DFT results

Hf3ZrO8 (No. 38)
functional: GGA-PBEsol
softest optical mode frequency at q = 0 (negative if unstable): 87.82 cm-1
average electronic part of the relative permittivity: 5.250

Ag2MnSnS4 (No. 121)
functional: MACE-MPA-0 (machine-learned potential)
softest optical mode frequency at q = 0 (negative if unstable): 49.59 cm-1

Bi3AlO6 (No. 146)
functional: SevenNet-l3i5 (machine-learned potential)
softest optical mode frequency at q = 0 (negative if unstable): 73.08 cm-1

CuPt-ordered In2PAs
functional: GGA-PBE
softest optical mode frequency at q = 0 (negative if unstable): 47.44 cm-1